First-principles data

FeCoPt4Ni6 (space group Immm) was studied in r2SCAN, where its magnetization M equals 1.0 μB per atom.
Within r2SCAN+SOC, Bi incorporated on the Sn sublattice (Bi_Sn) in ZrRhSn (space group P-62c, hexagonal) (1 in 12) (remark: doubtful: it includes the strain energy of another functional's geometry) is found to have a substitution energy of 1.0 eV.
Within r2SCAN, La2Pd6SnGe (space group C2/m) is found to have an atomic volume of 21 Å³/atom.
Within mBEEF, a neutral Al-site vacancy (V_Al) (next to 1 Cu and 3 Pt) in PtCuAl4 (space group C2/m, monoclinic) (36-atom cell) (remark: doubtful) is found to have an electronic DOS in a window of about ±0.4 eV centered on the Fermi energy of 0.340 states/eV per atom.
Within PBEsol, the (1 1 0) surface of Ti4CO (space group I41md, tetragonal) (9.9 Å film) is found to have an E_vac − E_F of 3.3 eV.
Within vdW-DF-C09, NbIr2Co (space group P4/mmm, tetragonal) is found to have an electronic DOS in a window of about ±0.4 eV centered on the Fermi energy of 0.661 states/eV per atom.
VPtB (space group Cmcm) was studied in r2SCAN+SOC (remark: doubtful: it includes the strain energy of another functional's geometry), where its enthalpy of formation equals -0.7 eV per atom.
Within PET-OMAD-S (machine-learned potential), Cd4LaLi (space group Pmma, orthorhombic) is found to have a Debye temperature derived from elastic moduli of 151.6 K.